Simulation summary

The (012) surface of Sb2S6O21 (space group P-1) (ending in O (out of SbSO) over SO (out of SO4), 2 O, Sb (out of SbO), half a plane of O, O (out of SbO), SO, S, 3 O (out of SO4), O, 3 O, O, S2O6, SbS (out of SbSO) and SbSO, from the bulk band edges) was studied in r²SCAN+rVV10, where its ionization energy equals 8.69 eV. Within HSE06 hybrid DFT, the (100) face of β-cobaltous sulfate (top layer half a plane of Co, then 3 O, from the bulk band edges) is found to have an ionization energy of 8.39 eV.